| compound | symmetry | method | result |
|---|---|---|---|
| MnAlCr₂Se₆ | #146 | r2SCAN | Mn-projected mean phonon frequency 174 cm-1; Al-projected mean phonon frequency 231 cm-1; Cr-projected mean phonon frequency 206 cm-1; Se-projected mean phonon frequency 147 cm-1 |
| D022 HfGa3 | I4/mmm | r2SCAN | Hf-projected mean phonon frequency 129 cm-1; Ga-projected mean phonon frequency 146 cm-1 |
| Ba₂HfTiO₆ | #99 | r2SCAN | Ba-projected mean phonon frequency 110 cm-1; Hf-projected mean phonon frequency 163 cm-1; Ti-projected mean phonon frequency 318 cm-1; O-projected mean phonon frequency 385 cm-1 |
| CaY₂S₄ | #62 | r2SCAN | Ca-projected mean phonon frequency 160 cm-1; Y-projected mean phonon frequency 148 cm-1; S-projected mean phonon frequency 226 cm-1 |